DFT results

| Crystal | Symmetry | System | Theory | Remark | Result |
|---|---|---|---|---|---|
| alpha-alumina | - | Mg dopant on an Al site neighboring a Ga dopant on an Al site | PBE0 | - | (+1/+2) level relative to the valence band maximum 0.57 eV; (0/+1) level relative to the valence band maximum 0.66 eV; acceptor ionization energy (−1/0) 1.09 eV |
| Cu2ZnSiSe2.5S1.5 | Pmn21, no. 31 | randomly mixed alloy | HSE | - | band gap from the valence band maximum to the conduction band edge near k = (0, 0, 0.4) 2.35 eV |
| As3SeI7 | Cm, no. 8 | - | r2SCAN+rVV10 | - | As–Se nearest-neighbor distance 2.58 Å; As–I nearest-neighbor distance 2.66 Å |
| monoclinic hafnium oxide | - | F interstitial defect neighboring a Si dopant on a Hf site | r²SCAN | Si_Hf–F_i can rearrange into a lower defect | metastable (−2/−1) level relative to the valence band maximum 4.48 eV |
| TiSn2O4 | P42/mbc, no. 135 | O interstitial | r2SCAN with HSE06 band edges | further charges may be stable | (−2/0) level relative to the valence band maximum 1.04 eV; (−2/0) level's depth below the conduction band minimum 0.92 eV |
| Rb2NaAl6F21 | C2, no. 5 | Mg dopant on an Al site, direct coordinates 0.19 0.72 0.31, Wyckoff symbol 4c | r2SCAN with HSE06 band edges | further charges may be stable; By its imaginary polar vibration the perfect crystal would distort at 0 K, and these numbers are for the undistorted form | ZPL energy for electron capture by the 0 charge state 6.03 eV; dFC (electron capture, initial charge state 0) 1.93 eV; avg. phonon energy (e⁻ capture at q = 0) 42 meV; lower limit on the Huang–Rhys factor for electron capture by a center of charge 0 46.5; classical barrier for nonradiative electron capture in the 0 charge state 2.17 eV; peak emission energy Eem for electron capture at charge 0 (if radiative) 4.10 eV |
| Ag3FeF8 | P1, no. 1 | (100) slab, Ag termination above 4 F and, on the other side, F termination above 3 F | r²SCAN | - | mean surface energy γ 0.18 J m-2; mean direction-averaged surface stress (tensile positive) -0.4 N/m |
| HfTaMn2 | P4/mmm | (101) surface, ending in half a plane of Ta over Mn | r²SCAN | - | work function φ 4.1 eV |
| orthorhombic lutetium molybdate | - | Mo-on-Lu antisite defect | r2SCAN with HSE06 band edges | - | ZPL energy for electron capture by the +2 charge state 3.06 eV; dFC (electron capture, initial charge state +2) 0.68 eV; avg. phonon energy (e⁻ capture at q = +2) 98 meV; lower limit on the Huang–Rhys factor for electron capture by a center of charge +2 6.9; classical barrier for nonradiative electron capture in the +2 charge state 2.08 eV; peak emission energy Eem for electron capture at charge +2 (if radiative) 2.38 eV |
| molybdenite (molybdenum disulfide) | P63/mmc, no. 194 | Ti dopant on a Mo site neighboring a N dopant on a S site | HSE | - | total spin moment for q = -1 0 μB; total spin moment for q = -2 1 μB |
| Gd4Zr3O12 | P-1, no. 2 | neutral missing Zr atom, Wyckoff position 2i (0.15, 0.6, 0.33), Zr-rich limit | r²SCAN | - | defect formation enthalpy ΔHf 15.3 eV |
| hexagonal-diamond germanium | P63/mmc, no. 194 | Ga at a substitutional site, in the growth environment that most promotes this defect | r2SCAN with HSE06 band edges | - | formation energy for EF in the middle of the band gap -0.21 eV |
| protactinium tetrachloride | I41/amd, no. 141 | (112) slab, Cl termination above Cl and Pa | r2SCAN+rVV10 | - | outward relaxation of surface Cl atoms relative to the slab center -0.01 Å |
| tin dioxide | - | Ti diffusing interstitially, rutile, +3 charge state, unpaired electrons: 1 | RPA+ on HSE06's orbitals | At the lowest form or the saddle a carrier is only weakly bound, and spreads over much of the supercell; this method missed its lab check | barrier height for migration in the [0 0 1] direction 1.06 eV |
| MgV4O8 | C2 | - | r2SCAN+U | - | energy above the ground-state hull 83 meV/atom; theoretical density 4.06 g/cm^3 |
| LaNi2Sn2 | P4/nmm, no. 129 | (001) slab, Ni termination above 2 Sn and, on the other side, La termination above Sn | r²SCAN | - | mean surface energy γ 1.26 J m-2; mean direction-averaged surface stress (tensile positive) -0.2 N/m |
| HZO | P-4m2, no. 115 | Al dopant on a Hf site | r2SCAN with HSE06 band edges | further charges may be stable | (−1/+1) level relative to the valence band maximum 1.27 eV; (−1/+1) level's depth below the conduction band minimum 4.69 eV |
| Ti2Te3 | R-3, no. 148 | (2-1-16) slab, 3 Te termination above Ti | r2SCAN+rVV10 | - | work function φ 4.6 eV |
| gallium niobate | C2/m, no. 12 | O interstitial, in the growth environment that most promotes this defect | r2SCAN with HSE06 band edges | - | formation energy for EF in the middle of the band gap 2.47 eV |
| InF2 | C2/c, no. 15 | (111) slab, F termination above F and F, from the bulk band edges | HSE | - | ionisation energy 5.8 eV |
| Nb2Se9 | P-1, no. 2 | missing Se atom, 2i position, fractional coordinates 0.23, 0.43, 0.09 | r2SCAN+rVV10 with HSE06 band edges | further charges may be stable; From another starting structure this defect rearranged the whole cell, so a lower form exists, its energies are upper limits, and its levels may be wrong | number of singly occupied orbitals in the +2 charge state 0.00; number of singly occupied orbitals in the +1 charge state 1; number of singly occupied orbitals in the 0 charge state 0.00; number of singly occupied orbitals in the -2 charge state 0.00 |
| C18H32MnN2O8P2 | P-1, no. 2 | (111) slab, a half layer of H termination above H, from the bulk band edges | HSE | - | ionisation energy 5.1 eV |
| β-sodium aluminate | - | (110) slab, NaO termination above Na, from the bulk band edges | HSE | - | ionisation energy 6.6 eV |
| Nb2Pd3S8 | Pbam, no. 55 | (110) slab, Pd termination above S, S and Nb, from the bulk band edges | HSE | - | ionisation energy 6.0 eV |